At the HSE06 hybrid DFT level, the complex formed by Nb at the Zr position and Sc at the Zr position in monoclinic ZrO2 (P21/c, no. 14) (charge +1, spin 1/2, about C1 symmetry, nucleus: Zr with 7 O at 2.04 to 2.27 Å, 2.18 Å from the atom with the most spin) (remark: a lower, rearranged state exists; the isotropic part is numerically unsure by about 3 MHz; the isotropic part lacks core polarization) shows a ⁹¹Zr principal hyperfine coupling constant of smallest magnitude of 9.80 MHz, a ⁹¹Zr hyperfine interaction tensor eigenvalue of second-largest magnitude of 10.4 MHz and a largest-magnitude principal value of the ⁹¹Zr hyperfine tensor of 11.6 MHz. According to HSE06 hybrid DFT, the complex formed by W at the Hf position and an interstitial H atom in ordered Hf0.5Zr0.5O2 (Pc, no. 7) (polar orthorhombic phase, Hf and Zr in alternate (001) planes, charge -2, spin 1/2, about C1 symmetry, nucleus: Zr with 7 O at 2.05 to 2.22 Å, 3.44 Å from the atom with the most spin) (remark: hardly checked against measurements for such a metal; the isotropic part is numerically unsure by about 3 MHz; the isotropic part lacks core polarization) has a ⁹¹Zr principal hyperfine coupling constant of smallest magnitude of -9.17 MHz, a ⁹¹Zr hyperfine interaction tensor eigenvalue of second-largest magnitude of -10.2 MHz and a largest-magnitude principal value of the ⁹¹Zr hyperfine tensor of -11.3 MHz.